Computed values

Formula & Symmetry & System & Theory & Remark & Result \\
\hline
MnV2Ti2 & I4/mmm & - & DFT (PBEsol) & - & electronic density of states near the Fermi level (within about 0.4 eV) 1.371 states/eV per atom \\
Sn4Au3InCu4 & I-42m & - & DFT (PBEsol) & - & electronic density of states near the Fermi level (within about 0.4 eV) 0.348 states/eV per atom; polycrystalline shear modulus in the Voigt-Reuss-Hill approximation 23.24 GPa; Hill-averaged Young's modulus 64.46 GPa; ω_max(Γ) of the simulation cell 205.0 1/cm; VRH Poisson's ratio 0.387; longitudinal sound velocity vl (polycrystalline) 3.487 km/s \\
BiAu6In3Sb2 & P1 & - & HISS+SOC & - & electronic density of states near the Fermi level (within about 0.4 eV) 0.325 states/eV per atom \\
InZnFe4Ti6 & I4/mmm & - & N12 & - & electronic density of states near the Fermi level (within about 0.4 eV) 0.772 states/eV per atom; ΔH_mix relative to Ti3Fe2Zn (P4/mmm) and Ti3Fe2In (P4/mmm) 10.21 meV atom⁻¹ \\
CuNiSr2P2 & Amm2 & - & DFT (r2SCAN) & doubtful & electronic density of states near the Fermi level (within about 0.4 eV) 0.374 states/eV per atom \\
ZnTi3N2 & P63/mmc & - & SG4 & - & electronic density of states near the Fermi level (within about 0.4 eV) 0.497 states/eV per atom \\
FeB-type HfSi & - & - & HISS & - & electronic density of states near the Fermi level (within about 0.4 eV) 0.185 states/eV per atom \\
ordered Ba0.5Sr1.5Pd2Ag & C2 & - & vdW-DF-cx & - & electronic density of states near the Fermi level (within about 0.4 eV) 0.388 states/eV per atom \\
In4ScLuS8 & C2/m & - & DFT (r2SCAN) & - & electronic density of states near the Fermi level (within about 0.4 eV) 0.380 states/eV per atom; ω_max(Γ) of the simulation cell 297.6 1/cm; ΔH_mix relative to ScIn2S4 (Imma) and LuIn2S4 (Imma) 1.601 meV atom⁻¹ \\
Zn3Ag3Au3ZrHf2 & Imm2 & - & DFT (PBEsol) & - & electronic density of states near the Fermi level (within about 0.4 eV) 0.387 states/eV per atom; ω_max(Γ) of the simulation cell 190.7 1/cm; ΔH_mix relative to HfAuAgZn (F-43m) and ZrAuAgZn (F-43m) -0.423 meV atom⁻¹ \\
AgNi4 & C2/m & - & hybrid DFT (HSE06) & - & electronic density of states near the Fermi level (within about 0.4 eV) 0.280 states/eV per atom; spin polarisation near the Fermi level -26.63 %; highest spin magnetic moment among all atomic sites 1.089 μ_B \\
InPt & R-3m & - & DFT (r2SCAN) & - & electronic density of states near the Fermi level (within about 0.4 eV) 0.338 states/eV per atom \\
ScInSnAl & P-1 & - & r2SCAN+SOC & - & electronic density of states near the Fermi level (within about 0.4 eV) 0.418 states/eV per atom \\
Sn4Ge7Si & P3m1 & (0001) biaxial strain, ε∥ = -3%, ε⊥ = 0 & DFT (PBEsol) & doubtful & electronic density of states near the Fermi level (within about 0.4 eV) 0.191 states/eV per atom; strain energy 21.94 meV atom⁻¹ \\
Ta8Si3C & P422 & - & r2SCAN+rVV10 & - & electronic density of states near the Fermi level (within about 0.4 eV) 0.490 states/eV per atom \\
Fe2LaCaC2 & Imma & - & HSEsol & - & electronic density of states near the Fermi level (within about 0.4 eV) 0.430 states/eV per atom; ΔH_mix relative to CaFeC (P4/nmm) and LaFeC (P4/nmm) 14.78 meV atom⁻¹ \\
PbSnSi2Te6 & P312 & - & r2SCAN+rVV10 & - & electronic density of states near the Fermi level (within about 0.4 eV) 0.302 states/eV per atom; ω_max(Γ) of the simulation cell 467.9 1/cm \\
WCo3Al2 & P4/mmm & - & DFT (LDA) & - & electronic density of states near the Fermi level (within about 0.4 eV) 0.547 states/eV per atom \\
WTe3Se8 & R-3m & at 4 GPa & rVV10 & - & electronic density of states near the Fermi level (within about 0.4 eV) 0.420 states/eV per atom \\
PbO2 & Pnma & - & r2SCAN+rVV10 & - & electronic density of states near the Fermi level (within about 0.4 eV) 0.535 states/eV per atom \\
Pb3NbZr2Mg6 & C2/m & - & DFT (PBEsol) & - & electronic density of states near the Fermi level (within about 0.4 eV) 0.551 states/eV per atom; polycrystalline shear modulus in the Voigt-Reuss-Hill approximation 46.03 GPa; Hill-averaged Young's modulus 113.8 GPa; VRH Poisson's ratio 0.237; longitudinal sound velocity vl (polycrystalline) 4.411 km/s; shear sound speed (polycrystalline) 2.591 km/s \\
Pt3Ge2 & Cmcm & - & hybrid DFT (HSE06) & - & electronic density of states near the Fermi level (within about 0.4 eV) 0.301 states/eV per atom \\
Ag5Ti3 & Amm2 & - & HSE12 & - & electronic density of states near the Fermi level (within about 0.4 eV) 0.387 states/eV per atom; spin polarisation near the Fermi level -16.01 %; highest spin magnetic moment among all atomic sites 1.441 μ_B \\
La3P2Se & C2/m & - & r2SCAN+SOC & - & electronic density of states near the Fermi level (within about 0.4 eV) 0.329 states/eV per atom \\
In3Rh2Ru & P4/mmm & - & DFT (r2SCAN) & - & electronic density of states near the Fermi level (within about 0.4 eV) 0.404 states/eV per atom; ω_max(Γ) of the simulation cell 220.8 1/cm \\
In5NAs4 & Imm2 & - & DFT (r2SCAN) & - & electronic density of states near the Fermi level (within about 0.4 eV) 0.043 states/eV per atom \\
AsSe & R-3m & - & optB88-vdW & - & electronic density of states near the Fermi level (within about 0.4 eV) 0.643 states/eV per atom; ω_max(Γ) of the simulation cell 166.1 1/cm \\
Rh2SrSb2 & P3221 & - & HLE17 & - & electronic density of states near the Fermi level (within about 0.4 eV) 0.445 states/eV per atom \\
Zr2Ti3VC6 & P4/mmm & - & optB86b-vdW & - & electronic density of states near the Fermi level (within about 0.4 eV) 0.301 states/eV per atom \\
ordered Hf1.5Ti1.5Fe2Ni & I4/mmm & - & DFT (LDA) & - & electronic density of states near the Fermi level (within about 0.4 eV) 0.904 states/eV per atom \\
Ni6Zr2HfSc3 & C2/m & (001) biaxial strain, ε∥ = +2%, ε⊥ = 0 & DFT (r2SCAN) & - & electronic density of states near the Fermi level (within about 0.4 eV) 0.796 states/eV per atom; strain energy 10.57 meV atom⁻¹; mean in-plane stress (negative in compression) 5.052 GPa \\
PbIr & Cmcm & - & hybrid DFT (HSE06) & - & electronic density of states near the Fermi level (within about 0.4 eV) 0.344 states/eV per atom \\